Simulation summary

Calculations on AgC<sub>2</sub>Cs<sub>2</sub>O<sub>6</sub> in C2/m, #12 with DFT (r2SCAN) yield an electron density of states mass of 6.8 m_e, an effective density of conduction states at 300 K of 4.4e+20 per cm³, a distance to the next conduction band of its spin of 3.69 eV, a hole mass of 0.46 m_e, a hole density of states mass of 6.0 m_e and an effective density of valence states at 300 K of 3.7e+20 per cm³. Calculations on C4H6ClLiN2 in Pca21 with r2SCAN+rVV10 yield a nearest neighbours (C–H) of 1.09 Å, a nearest neighbours (C–N) of 1.15 Å, a nearest neighbours (Li–N) of 2.02 Å and a nearest neighbours (Li–Cl) of 2.31 Å. Calculations on Ir<sub>4</sub>MnW<sub>3</sub> in I4/mmm, #139 with r2SCAN+SOC yield a magnetic anisotropy constant of 1.04 MJ/m³ and a magnetic anisotropy energy of 0.75 meV per magnetic atom. With r2SCAN+SOC, we obtain for Na4Au2BiAs in Amm2 a valence spin splitting of 18 meV, a conduction spin splitting of 18 meV and a conduction spin splitting coefficient α of 0.31 eV Å. With DFT (r2SCAN), we obtain for Ca2YBiO6 in R-3 a volume of 14.3 Å³/atom. With DFT (r2SCAN), we obtain for Y5RhAg4 in P4/mmm an absorption of a small sphere in water (400 to 700 nm) of 31 μm²/μm³ and an absorption of a small sphere in water (700 to 1350 nm) of 7.7 μm²/μm³. With r2SCAN+rVV10, we obtain for Cl<sub>4</sub>HgPb in C2/c, #15 a nearest neighbours (Hg–Cl) of 2.46 Å and a nearest neighbours (Pb–Cl) of 2.90 Å. Calculations on CeNa<sub>3</sub>Pu<sub>2</sub>Se<sub>6</sub> in C2/m, #12 with r2SCAN+rVV10 shifted to the HSE06 gap yield a refractive index at long wavelengths of 2.24, an electronic permittivity of 5.04, a refractive index at 589 nm of 2.35, a birefringence at long wavelengths of 0.179, a birefringence at 589 nm of 0.237 and an onset of direct absorption at 1 per μm of 2.43 eV. Calculations on double perovskite Ba2YSbO6 in Fm-3m with DFT (r2SCAN) yield a field gradient Vzz (Ba) of 0.00 ×10²¹ V/m², a field gradient Vzz (Y) of 0.00 ×10²¹ V/m², a field gradient Vzz (Sb) of 0.00 ×10²¹ V/m², a field gradient Vzz (O) of 6.53 ×10²¹ V/m², a field gradient's asymmetry (O) of 0.00 and a quadrupole coupling size (O) of 4.04 MHz. Calculations on MgNiO<sub>4</sub>Sn in Imma, #74 with r2SCAN+U yield an electron density of states mass of 0.33 m_e, an effective density of conduction states at 300 K of 4.8e+18 per cm³, a distance to the next conduction band of its spin of 1.59 eV, a hole mass of 2.1 m_e, a hole density of states mass of 6.2 m_e and an effective density of valence states at 300 K of 3.9e+20 per cm³. Calculations on Rb2PdAuO4 in Amm2 with hybrid DFT (HSE06) yield a calculated band gap of 1.22 eV. With r2SCAN+rVV10, we obtain for AuSbSe in Pc, #7 an electrons per atom (filled shells, Se 4p) of 4.5 and a band centre from the valence band top (filled shells, Se 4p) of -3.41 eV. Calculations on LiSH in Pmc21 with DFT (r2SCAN) yield an electron density of states mass of 0.56 m_e, an effective density of conduction states at 300 K of 1e+19 per cm³, a distance to the next conduction band of 0.24 eV, a hole mass of 1.1 m_e, a hole density of states mass of 1.3 m_e and an effective density of valence states at 300 K of 3.7e+19 per cm³. With r2SCAN+rVV10, we obtain for ordered ZrI<sub>0.5</sub>Br<sub>2.5</sub> in Amm2, #38 a volume of 32.4 Å³/atom. Calculations on Ba<sub>2</sub>F<sub>6</sub>Zn in P2<sub>1</sub>/c, #14 with DFT (r2SCAN) yield an elastic constant (C11) of 39.6 GPa, an elastic constant (C12) of 31.2 GPa, an elastic constant (C13) of 25.1 GPa, an elastic constant (C22) of 70.9 GPa, an elastic constant (C23) of 41.7 GPa and an elastic constant (C33) of 74.4 GPa. With DFT (r2SCAN), we obtain for Au<sub>5</sub>Pd<sub>6</sub>Te in Immm, #71 an electrons per atom (filled shells, Te 5p) of 3.8 and a band centre from the Fermi level (filled shells, Te 5p) of -5.54 eV. Calculations on Cl<sub>8</sub>HgLi<sub>2</sub>Pu in P2/m, #10 with r2SCAN+rVV10 yield an electron mass (at 6° from [101]) of 5.0 m_e and an electron mass (at 5° from [10−1]) of 37 m_e. Calculations on AgIr<sub>2</sub>Zn<sub>9</sub> in P4/mmm, #123 with DFT (r2SCAN) yield a calculated band gap of 0.00 eV. Calculations on Zr6RhIn in R-3 with DFT (r2SCAN) yield a width of hyperbolic range of 0.00 eV and a mean interband ε2 from 800 to 2500 nm of 49. Calculations on MoN<sub>2</sub>Zn in P6<sub>3</sub>/mmc, #194 with DFT (r2SCAN) yield a field gradient Vzz (Zn) of -1.14 ×10²¹ V/m², a field gradient's asymmetry (Zn) of 0.00, a quadrupole coupling size (Zn) of 3.37 MHz, a highest NQR line (Zn) of 1.01 MHz, a field gradient Vzz (Mo) of -3.27 ×10²¹ V/m² and a field gradient's asymmetry (Mo) of 0.00. With DFT (r2SCAN), we obtain for B<sub>2</sub>NbO<sub>6</sub>Yb in R-3, #148 a field gradient Vzz (Nb) of 9.98 ×10²¹ V/m², a field gradient's asymmetry (Nb) of 0.14, a quadrupole coupling size (Nb) of 77.2 MHz, a highest NQR line (Nb) of 12.8 MHz, a field gradient Vzz (B) of 2.74 ×10²¹ V/m² and a field gradient's asymmetry (B) of 0.07. Calculations on SrPd4Ag in F-43m with DFT (r2SCAN) yield a volume of 18.4 Å³/atom. Calculations on the 99Ru Mössbauer spectrum of La<sub>2</sub>P<sub>4</sub>Rh<sub>3</sub>Ru in P-4m2, #115 with DFT (r2SCAN) yield an isomer shift against Ru metal (Ru) of -0.52 mm/s, a quadrupole coupling (Ru) of -0.42 mm/s, a field gradient Vzz (Ru) of -5.39 ×10²¹ V/m² and a field gradient's asymmetry (Ru) of 0.00. Calculations on BaNiNpO<sub>6</sub> in C2, #5 with r2SCAN+U yield a mean electron effective mass of 37.00 m_e.